DFT results

| Compound | System | Theory | Equilibrium length of the product's newly created Al-N bond [Å] |
|---|---|---|---|
| (0001) face of β-Si$_{3}$N$_{4}$ bearing 6.0 NH$_{2}$ and 6.0 NH per 100 Å² | reaction Ta-N-H* + AlCl3 → Ta-N-AlCl2* + HCl (next cycle's ligand exchange; following N-H* + TaCl5 → N-TaCl4* + HCl and then N-TaCl4* + NH3 → N-TaCl3(NH2)* + HCl and then N-TaCl3(NH2)* + NH3 → N-TaCl2(NH2)2* + HCl and then N-TaCl2(NH2)2* + NH3 → N-TaCl(NH2)3* + HCl and then N-TaCl(NH2)3* + NH3 → N-Ta(NH2)4* + HCl; the grafted Ta is bonded to one NH of the surface), lateral cell size 1.50 nm² | r²SCAN+rVV10 | 1.81 |